First-principles data

r2SCAN with half a core hole gives an O atom (neighbours Ga at 1.92 Å (which has 4 O), Zn at 1.99 Å (4 O), In at 2.15 Å (5 O), In at 2.48 Å (6 O); 2.55 Å from the defect) at an O vacancy (charge 0; the missing O was bonded to 2 In, 1 Ga and 1 Zn; nearest metals In at 1.4 Å, Ga at 1.7 Å, Zn at 2.5 Å, In at 2.5 Å and In at 3.7 Å) in a-InGaZnO (In:Ga:Zn = 3:1:1) (remark: such values missed their lab check; a learned potential made the glass) an oxygen K-edge absorption threshold shift ΔE relative to the same atom in the absence of the defect of -0.16 eV and an O K-edge XAS centroid shift vs. the same atom in the defect-free structure of -0.30 eV.
r2SCAN with half a core hole predicts that an O atom (neighbours Ga at 1.93 Å (which has 4 O), Zn at 1.96 Å (3 O), Zn at 1.97 Å (4 O), In at 2.25 Å (6 O); 2.26 Å from the defect) at an O vacancy (charge 0; the missing O was bonded to 2 In, 1 Ga and 1 Zn; nearest metals Zn at 1.8 Å, In at 1.8 Å, Ga at 2.3 Å, In at 2.6 Å and Zn at 3.3 Å) in a-InGaZnO (In:Ga:Zn = 1:3:6) (remark: such values missed their lab check; a learned potential made the glass; it may ionize in a larger cell) has an oxygen K-edge absorption threshold shift ΔE relative to the same atom in the absence of the defect of -0.42 eV and an O K-edge XAS centroid shift vs. the same atom in the defect-free structure of -0.23 eV.
LAK with a full core hole on r2SCAN geometries gives an O atom (neighbours Ga at 1.86 Å (which has 4 O), Zn at 1.91 Å (4 O), In at 2.13 Å (3 O); 3.41 Å from the defect) at an O vacancy (charge 0; the missing O was bonded to 1 In, 1 Ga and 2 Zn; nearest metals In at 1.5 Å, Zn at 2.2 Å, Zn at 2.3 Å, Ga at 2.7 Å and Zn at 3.5 Å) in a-InGaZnO (In:Ga:Zn = 1:1:2) (remark: such values missed their lab check; a learned potential made the glass) an oxygen K-edge absorption threshold shift ΔE relative to the same atom in the absence of the defect of 0.71 eV and an O K-edge XAS centroid shift vs. the same atom in the defect-free structure of 0.01 eV.
r2SCAN with a full core hole gives an O atom (neighbours Ga at 1.87 Å (which has 4 O), In at 2.15 Å (6 O), In at 2.19 Å (6 O); 3.26 Å from the defect) at an O vacancy (charge +2; the missing O was bonded to 1 In and 2 Ga; nearest metals Ga at 1.8 Å, In at 2.3 Å, Ga at 2.7 Å, Ga at 2.8 Å and In at 3.2 Å) in In-Ga-O in the amorphous phase (In:Ga at. ratio 1:1) (remark: such values missed their lab check; a learned potential made the glass; includes a lasting rearrangement of the glass) an oxygen K-edge absorption threshold shift ΔE relative to the same atom in the absence of the defect of -1.06 eV and an O K-edge XAS centroid shift vs. the same atom in the defect-free structure of 0.38 eV.